Calculated properties

With ωB97M-V//ωB97X-D3(BJ), we obtain for gaseous WCl5(AsH3) (name: (arsine)pentachlorotungsten) (remark: not checked against measurements; far from the other functionals) a vertical ionization potential of 8.56 eV, an adiabatic IE of 8.32 eV and an anion vertical electron detachment energy (VEDE) of 3.80 eV.
Calculations on gaseous GeCl2(NHMe2) (name: dichloro(dimethylamine)germanium) with r²SCAN-D4//ωB97X-D3(BJ) (remark: not checked against measurements) yield a vertical ionization potential of 8.77 eV, an adiabatic IE of 8.20 eV, an AEA (anion consists of loosely bound fragments) of 0.74 eV and a vertical detachment energy of the anion (weakly bound fragments) of 2.84 eV.
With r²SCAN-D4//ωB97X-D3(BJ), we obtain for gaseous InMe(NEtMe) (name: (ethylmethylamido)(methyl)indium) (remark: not checked against measurements) a vertical ionization potential of 7.09 eV, an adiabatic IE of 5.96 eV, an EA_vert of 0.98 eV, an adiabatic electron affinity (EA_a) of 1.51 eV and an anion vertical electron detachment energy (VEDE) of 1.75 eV.
With CCSD(T)//ωB97X-D3(BJ), we obtain for gaseous SiBr(OMe)2 (name: bromodimethoxosilicon) (remark: not checked against measurements) a vertical ionization potential of 8.02 eV, an adiabatic IE of 6.58 eV, an EA_vert of 1.14 eV, an adiabatic electron affinity (EA_a) of 2.22 eV and an anion vertical electron detachment energy (VEDE) of 3.15 eV.
With PBE0-D3(BJ)//ωB97X-D3(BJ), we obtain for gaseous Si(vinyl) (name: vinylsilicon) (remark: not checked against measurements) a vertical ionization potential of 7.12 eV, an adiabatic IE of 6.86 eV, an EA_vert of 1.14 eV, an adiabatic electron affinity (EA_a) of 1.18 eV and an anion vertical electron detachment energy (VEDE) of 1.21 eV.
Calculations on gaseous SiMe3Et (name: ethyltrimethylsilane) with ωB97M-V//ωB97X-D3(BJ) (remark: not checked against measurements) yield a vertical ionization potential of 9.93 eV and an adiabatic IE of 8.80 eV.
Calculations on gaseous AlF(OH) (name: fluoro(hydroxo)aluminium) with ωB97M-V//ωB97X-D3(BJ) (remark: not checked against measurements) yield a vertical ionization potential of 8.74 eV, an adiabatic IE of 7.83 eV, an EA_vert of 1.48 eV, an adiabatic electron affinity (EA_a) of 1.75 eV and an anion vertical electron detachment energy (VEDE) of 2.02 eV.
Calculations on gaseous Ta(NtBu)F (name: (tert-butylimido)fluorotantalum) with B2GP-PLYP-D3(BJ)//ωB97X-D3(BJ) (remark: not checked against measurements) yield a vertical ionization potential of 7.11 eV, an adiabatic IE of 6.95 eV, an adiabatic electron affinity (EA_a) of 1.30 eV and an anion vertical electron detachment energy (VEDE) of 1.74 eV.
Calculations on gaseous Hf(SiMe3)Cl3 (name: trichloro(trimethylsilyl)hafnium) with ωB97M-V//ωB97X-D3(BJ) (remark: not checked against measurements) yield a vertical ionization potential of 8.68 eV, an adiabatic IE of 7.98 eV, an EA_vert of 0.76 eV, an adiabatic electron affinity (EA_a) of 1.15 eV and an anion vertical electron detachment energy (VEDE) of 1.86 eV.
With r²SCAN-D4//ωB97X-D3(BJ), we obtain for gaseous SiMe2(OSiMe3)2 (name: octamethyltrisiloxane) (remark: this method's mean absolute error is over its lab check's limit) a vertical ionization potential of 8.74 eV.
With PBE0-D3(BJ)//ωB97X-D3(BJ), we obtain for gaseous Zn(MeCp) (name: (methylcyclopentadienyl)zinc) (remark: not checked against measurements) a vertical ionization potential of 7.75 eV, an adiabatic IE of 7.41 eV, an EA_vert of 1.12 eV, an adiabatic electron affinity EA_ad (anion undergoes rearrangement) of 1.77 eV and a vertical detachment energy of the rearranged anion of 2.53 eV.
Calculations on gaseous CdCl (name: cadmium monochloride) with CCSD(T)//ωB97X-D3(BJ) (remark: not checked against measurements) yield a vertical ionization potential of 8.74 eV, an adiabatic IE of 8.66 eV, an EA_vert of 2.14 eV, an adiabatic electron affinity (EA_a) of 2.39 eV and an anion vertical electron detachment energy (VEDE) of 2.78 eV.
With r²SCAN-D4//ωB97X-D3(BJ), we obtain for gaseous Mo(CO)2 (name: dicarbonylmolybdenum) (remark: a ground state's spin is unsure) a vertical ionization potential of 7.58 eV and an adiabatic IE of 7.32 eV.
With r²SCAN-D4//ωB97X-D3(BJ), we obtain for gaseous PH(SiH3) (name: hydrido(silyl)phosphorus) (remark: not checked against measurements) a vertical ionization potential of 9.58 eV, an IP_ad (cation rearranges during geometry optimization) of 7.81 eV, an EA_vert of 1.59 eV, an adiabatic electron affinity (EA_a) of 1.77 eV and an anion vertical electron detachment energy (VEDE) of 1.89 eV.
With r²SCAN-D4//ωB97X-D3(BJ), we obtain for gaseous GaMe2(CF3) (name: dimethyl(trifluoromethyl)gallium) (remark: this method's mean absolute error is over its lab check's limit) a vertical ionization potential of 9.84 eV.
Calculations on gaseous SOF4 (name: thionyl tetrafluoride) with CCSD(T)//ωB97X-D3(BJ) (remark: not checked against measurements) yield a vertical ionization potential of 13.45 eV, an adiabatic IE of 12.27 eV and an anion vertical electron detachment energy (VEDE) of 4.38 eV.